DFT results

monoclinic Cd$_{5}$S$_{3}$Te$_{3}$Zn [#8], neutral sulfur-on-tellurium antisite (STe) (site 3 of 3), 36 atoms per supercell, pure elements as reference by DFT-PBEsol => formation energy E$_{f}$ -0.45 eV
Rb2Ag2ZrSe2Te2 [C2], neutral Se vacancy, 36-atom cell, from the pure elements by PET-OMat-S (machine-learned potential) => formation energy E$_{f}$ 3.15 eV
orthorhombic Au$_{2}$GaSr$_{5}$ [#69], neutral vacant strontium site (VSr) (4-fold site), 32 atoms per supercell, pure elements as reference by PET-OMat-S (machine-learned potential) => formation energy E$_{f}$ 0.59 eV
tetragonal CaLa$_{4}$Te$_{5}$ [#87], neutral tellurium self-interstitial (Te$_{i}$), 30 atoms per supercell, pure elements as reference by DFT-PBEsol => formation energy E$_{f}$ 1.93 eV
tetragonal ordered Cd$_{0.5}$Hg$_{0.5}$Se [#122], neutral vacant cadmium site (VCd), 32 atoms per supercell, pure elements as reference by SevenNet-0+D3(BJ) (machine-learned potential) => formation energy E$_{f}$ 1.88 eV
trigonal Al$_{6}$CoGa$_{2}$ [#157], neutral vacant gallium site (VGa), 54 atoms per supercell, pure elements as reference by hybrid DFT (HSE06) (remark: doubtful: it includes the strain energy of another functional's geometry) => formation energy E$_{f}$ 1.66 eV
monoclinic Ge$_{2}$La$_{3}$Pt$_{4}$ [#12], neutral vacant lanthanum site (VLa) (site 2 of 2), 27 atoms per supercell, pure elements as reference by BEEF-vdW (remark: doubtful: it includes the strain energy of another functional's geometry) => formation energy E$_{f}$ 3.79 eV
FeMn2S4 [Cm], neutral Fe interstitial, 28-atom cell, from the pure elements by hybrid DFT (HSE06) (remark: doubtful: it includes the strain energy of another functional's geometry) => formation energy E$_{f}$ 2.43 eV